Calculated properties

Formula	Space group	System	Theory	Remark	Result
La6In2Sb	P-62m	(10-10) surface, 22.6 Å film	DFT-LDA	doubtful: it includes the strain energy of another functional's geometry	surface energy 0.98 J/m2
rhombohedral Cs3MoO3F3	R3, #146	Ta incorporated on the Mo sublattice (TaMo), 1/4 substitution	GGA-PBEsol	-	theoretical widest gap near the Fermi level 3.482 eV; theoretical gap between filled and empty levels 0.280 eV
rhombohedral ordered In0.5Al0.5P0.5Sb0.5	R3m, #160	neutral antisite In on the Al sublattice (InAl) (next to 3 P and 1 Sb), 32-atom host supercell	r²SCAN	-	mean outward shift of the defect site's first shell of neighbours 0.124 Å; largest shift of a host atom 0.176 Å
hexagonal Ti2InN	P63/mmc, #194	As incorporated on the In sublattice (AsIn), As doping level: 12.5%	HSE	doubtful: the cell isn't fully relaxed	density of states within about 0.4 eV of the Fermi level 0.388 states/eV per atom
Rb2NaIrBr6	P-3m1	(10-10) surface, 19.1 Å film	HLE17	-	theoretical smallest direct gap 2.222 eV
Mg6Bi2N	Fm-3m	-	mTASK	-	density of states within about 0.2 eV of the Fermi level 0.317 states/eV per atom
orthorhombic InPbClI2	Cmcm, #63	ultrathin sheet, 2L	rVV10	-	electron effective mass 0.53 m_e
lead dioxide	-	(110)-oriented film, approximately 9 Å thick	HSE	doubtful: this k-mesh is coarse for a metal	electron affinity 6.50 eV
tetragonal ordered Hf0.5Ti0.5In0.5Al0.5	I4/mmm, #139	-	r2SCAN+rVV10+SOC	-	formation energy -0.36 eV/atom
CaGa2Sn	Pnma	(100) surface, 10.7 Å film	HSE	-	theoretical band gap 0.00 eV
wurtzite-stannite Cu2CdSiSe4	-	C incorporated on the Se sublattice (CSe) (site 2 of 3), 1/16 substitution	r²SCAN	-	substitution energy 3.53 eV
orthorhombic Ti2Rh	Cmcm, #63	neutral missing Rh atom (VRh), 36-atom supercell, Ti-rich conditions	r²SCAN	-	formation energy 0.92 eV